When the reaction OH* + BuCCH → C6H9* + H2O (BuCCH = 1-hexyne) on amorphous HfO2 with 6.7 OH per nm² (1.19 nm² cell, gas at 10 Pa) is calculated with transition-state theory on HSE06-D3(BJ)//r2SCAN+rVV10 (remark: r2SCAN+rVV10 missed its lab check on sticking probabilities; one patch of a glass that a learned potential made), the base-10 logarithm of the per-site net rate in s⁻¹ at 150 °C, assuming no competing reactions is -1.8, the base-10 logarithm of the per-site net rate in s⁻¹ at 250 °C, assuming no competing reactions is -0.8, the base-10 logarithm of the per-site net rate in s⁻¹ at 350 °C, assuming no competing reactions is -0.4 and the base-10 logarithm of the per-site net rate in s⁻¹ at 450 °C, assuming no competing reactions is -0.3.

When the reaction O-H* + MoO2Cl2 → O-MoO2Cl* + HCl at a full inhibitor layer of benzotriazole (bound by benzotriazole + OH* → C6H4N3* + H2O; 2.1 per nm²) on amorphous SiO<sub>2</sub> surface bearing 4.1 OH groups per nm² (10 Pa gas pressure, 1.45 nm² cell) is calculated with transition-state theory on ωB97M-V//r2SCAN+rVV10 (remark: not checked against measurements; one patch of a glass that a learned potential made; the slab has a lower form; with estimated vibrations), the base-10 logarithm of the per-site net rate in s⁻¹ at 250 °C, assuming no competing reactions is -3.1, the base-10 logarithm of the per-site net rate in s⁻¹ at 400 °C, assuming no competing reactions is -2.5 and the base-10 logarithm of the per-site net rate in s⁻¹ at 550 °C, assuming no competing reactions is -2.0.

We ran transition-state theory on r2SCAN+rVV10 on the reaction [C6H6N]* + Ru(EtCp)2 → EtCp* + [C6H6N]Ru(EtCp) (Ru(EtCp)2 = bis(ethylcyclopentadienyl)ruthenium) at a full inhibitor layer of aniline (bound by aniline + OH* → C6H6N* + H2O; 4.2 per nm²), less one molecule per cell, on Cu<sub>2</sub>O(100) with 5.6 bridging OH/nm² (model of native copper oxide) (10 Pa gas pressure, 1.43 nm² cell) (remark: not checked against measurements; a surface atom is drawn up, over an unknown barrier; from a constrained structure, not a true saddle; the final products' energy is unknown; with estimated vibrations) and found that its base-10 logarithm of the per-site net rate in s⁻¹ at 150 °C, assuming no competing reactions is -49.7, its base-10 logarithm of the per-site net rate in s⁻¹ at 250 °C, assuming no competing reactions is -40.6 and its base-10 logarithm of the per-site net rate in s⁻¹ at 350 °C, assuming no competing reactions is -34.4.

When the reaction [C2H3O2]* + Ru(acac)3 → acac* + [C2H3O2]Ru(acac)2 (Ru(acac)3 = tris(acetylacetonato)ruthenium) at a full inhibitor layer of acetic acid (bound by AcOH + NH2* → C2H3O2* + NH3; 4.3 per nm²) on amorphous Si3N4 with 4.3 NH2 and 4.3 NH per nm² (1.16 nm² cell, gas at 10 Pa) is calculated with transition-state theory on r2SCAN+rVV10 (remark: not checked against measurements; crowded by its periodic images; from a constrained structure, not a true saddle; its edge-sharing tetrahedra may be unusually reactive; one patch of a glass that a learned potential made; the final products' energy is unknown; the slab has a lower form; with estimated vibrations), the base-10 logarithm of the per-site net rate in s⁻¹ at 150 °C, assuming no competing reactions is -41.6, the base-10 logarithm of the per-site net rate in s⁻¹ at 250 °C, assuming no competing reactions is -34.4 and the base-10 logarithm of the per-site net rate in s⁻¹ at 350 °C, assuming no competing reactions is -29.5.